Q: What does rVV10 give for BiIn3Te6 [P21/m]?
A: The min. optical phonon freq. at Γ (imag. as negative) is 17.04 cm^-1.

Task: estimate the DFT (PBEsol) result for MgPt2In [I4/mmm].
Answer: min. optical phonon freq. at Γ (imag. as negative) 82.40 cm^-1

Q: What does DFT (PBEsol) give for In6Ga2Bi [C2/m]?
A: The min. optical phonon freq. at Γ (imag. as negative) is 22.91 cm^-1.

Q: What does PET-OMAD-S+D3(BJ) (machine-learned potential) give for Li2PdI6 [P-31m]?
A: The min. optical phonon freq. at Γ (imag. as negative) is 25.78 cm^-1.

Q: What does PET-OMat-S (machine-learned potential) give for Fe7Pt6 [R-3m]?
A: The min. optical phonon freq. at Γ (imag. as negative) is 53.28 cm^-1.

Q: What does DFT (PBEsol) give for Ti2RuNiGe2 [Pmn21]?
A: The min. optical phonon freq. at Γ (imag. as negative) is 92.94 cm^-1.

Task: estimate the MACE-MPA-0 (machine-learned potential) result for Ti6CoS2 [P-62m].
Answer: min. optical phonon freq. at Γ (imag. as negative) 102.5 cm^-1

Task: estimate the DFT (r2SCAN) result for Co7Ga3 [C2/m] (remark: doubtful).
Answer: min. optical phonon freq. at Γ (imag. as negative) 121.3 cm^-1

Task: estimate the DFT (PBEsol) result for PdPbF6 [R-3m].
Answer: min. optical phonon freq. at Γ (imag. as negative) -53.37 cm^-1

Task: estimate the SevenNet-l3i5 (machine-learned potential) result for RuCo6 [R-3].
Answer: min. optical phonon freq. at Γ (imag. as negative) 132.4 cm^-1

Q: What does DFT (PBEsol) give for FeIr2Ni [I-4m2]?
A: The min. optical phonon freq. at Γ (imag. as negative) is 132.6 cm^-1.

Task: estimate the PET-OMAD-S+D3(BJ) (machine-learned potential) result for Bi3SbS2Te4 [Pm].
Answer: min. optical phonon freq. at Γ (imag. as negative) 36.87 cm^-1